crystal, symmetry, case, method, remark, result
clean (110) facet of Cu, -, "reaction BuSH → SH* + C4H9* (BuSH = butanethiol), 1.08 nm² slab cell, gas phase at 10 Pa", transition-state theory on optB88-vdW//r2SCAN+rVV10, r2SCAN+rVV10 missed its lab check on sticking probabilities; with estimated vibrations, log10(k/s⁻¹) from the adsorbed state at 250 °C 3.4
monoclinic HfO₂, -, "C dopant on an O site (C_O), threefold-coordinated O site, -2 charge state, free-carrier scattering neglected, defect concentration 1×10²⁰ cm⁻³", r2SCAN + T-matrix and Boltzmann transport, this method missed its lab check on dopants that give free carriers; the host's anharmonic force constants fit less well than usual, average phonon-defect scattering rate at 1.5 THz due to the mass difference only 0.00061 ns⁻¹; average phonon-defect scattering rate at 2 THz due to the mass difference only 0.0018 ns⁻¹; average phonon-defect scattering rate at 3 THz due to the mass difference only 0.0091 ns⁻¹; average phonon-defect scattering rate at 4 THz due to the mass difference only 0.058 ns⁻¹; average phonon-defect scattering rate at 6 THz due to the mass difference only 1.0 ns⁻¹; average phonon-defect scattering rate at 8 THz due to the mass difference only 15 ns⁻¹
clean (110) facet of W, -, "reaction ZrCl4 → ZrCl3* + Cl* at a full inhibitor layer of butanethiol (bound by BuSH → C4H9* + S* + ½ H2; 2.7 per nm²), 1.48 nm² slab cell, gas phase at 10 Pa", transition-state theory on optB88-vdW//r2SCAN+rVV10, "not checked against measurements; from a constrained structure, not a true saddle; the inhibitors move aside, over an unknown barrier; the top may be a constrained point on the way into the layer; with estimated vibrations", "E_a(from adsorbed state, 250 °C) in the Arrhenius rate law 0.81 eV; log10(k/s⁻¹) from the adsorbed state at 250 °C 5.6; base-10 logarithm of the reverse rate coefficient in s⁻¹ at 250 °C 8.2; lg(r_f / s⁻¹) per site, reverse reaction excluded, T = 250 °C 2.9"
N₂/β-Si₃N₄(0001) adsorption system with site densities of 6.0 per nm² for NH₂ and 6.0 per nm² for NH, -, 0.67 intact molecules per nm², HSE06-D3//r2SCAN+rVV10, not checked against measurements, "adsorption energy, defined as E(adsorbate/surface) − E(surface) − E(free adsorbate) -0.14 eV"
B substituting for Si at the Σ11 (113)[1-10] symmetric tilt grain boundary in fluorite CoSi2, -, "substituting on the most open Si site, one solute atom per 0.94 nm²", r²SCAN, not checked against measurements, "bulk-to-segregation-site energy difference for the solute, substitutional in bulk CoSi₂ as reference (negative = exothermic segregation) -0.10 eV"
NMe3 adsorbed on amorphous SiO2 with 2.1 OSiMe3 and 2.1 OH per nm², -, 0.69 intact molecules per nm², r2SCAN+rVV10, "one small patch, and a learned potential made the glass; the surface is metastable, as it has a lower form", "deformation energy of the substrate 0.02 eV; adsorbate deformation energy 0.00 eV; interaction energy (E_int) of the distorted fragments, adsorbate and surface -0.45 eV; change in nonlocal dispersion energy on adsorption -0.32 eV"
hexagonal La₂O₃, "P3̄m1, trigonal", "C dopant on an O site (C_O), most stable geometry for each charge state", HSE06, not checked against measurements, relaxation volume in charge state -1 with the Fermi level at the valence band maximum 8.9 Å^3; defect relaxation volume in charge state -1 at E_F = E_CBM 8.0 Å^3
tetragonal La₂BiN, "P4/nmm, tetragonal", structure optimized with r2SCAN, r2SCAN + Boltzmann transport with a constant mean free path, "this method missed its lab check; without dispersion, so weakly bound layers or chains may lie too far apart; its Fermi surface is small, so slight doping could change this greatly; it has a gap, or nearly one, in some functional, so may be no metal; the bands' parts of the mean Hall coefficient nearly cancel, so unequal scattering could change even its sign", "weak-field ordinary Hall coefficient at 295 K with the magnetic field along the a axis 309 ×10⁻¹⁰ m³/C; low-field ordinary Hall coefficient R_H at 295 K for B ∥ c -948 ×10⁻¹⁰ m³/C; ordinary R_H at 295 K (low-field limit, directional average, negative if electron-like) -110 ×10⁻¹⁰ m³/C"
non-crystalline InGaZnO₄, -, "Ga atom (bonded to 4 O; 2.81 Å from the defect) at interstitial H (charge -1; as a hydroxyl; nearest metals Zn at 2.6 Å, Ga at 2.7 Å, In at 2.7 Å, Zn at 2.8 Å and Ga at 2.8 Å)", HSE06 on r2SCAN geometries, "such values missed their lab check; a learned potential made the glass; metals trap two of the electrons, and in HSE06 such forms are almost never as stable as charge +1", ⁷¹Ga QCC (C_Q) 17.8 MHz
"amorphous mixed oxide of indium, gallium and zinc in the atomic proportions 5:1:6", -, "In atom (neighbours O at 2.06, 2.10, 2.20 and 2.28 Å; H at 1.80 Å; nearest metal Zn at 2.97 Å; 1.8 Å from the defect) at an O vacancy holding one H (charge +1; as H on metal; the missing O was bonded to 2 In and 2 Zn; nearest metals Zn at 2.0 Å, In at 2.3 Å, Zn at 2.4 Å, In at 2.5 Å and Zn at 2.9 Å)", LAK ΔSCF on r2SCAN geometries, "not checked against measurements; a learned potential made the glass; without the cell's charged background, about 0.2 eV higher per unit of positive charge", indium 3d core-level binding energy minus its mean value in the film without defects 0.10 eV
wurtzite AlN with Zn on 16.7% of the cation sites and Zr on 16.7% of the cation sites, -, "(0001) film at +2% biaxial strain, one quasi-random Al32Zn8Zr8N48 cell", r2SCAN+rVV10, -, Al effective coordination number 3.9; average bond length l_av of Al 1.915 angstrom; Zn effective coordination number 3.9; average bond length l_av of Zn 2.056 angstrom; Zr effective coordination number 4.0; average bond length l_av of Zr 2.081 angstrom
H⁻ + GeH(OH₂)⁺ ion-pair channel of gas-phase GeH₂(OH₂) under electron impact, -, -, PBE0-D3(BJ)//ωB97X-D3(BJ), not checked against measurements, thermochemical threshold at 0 K 8.79 eV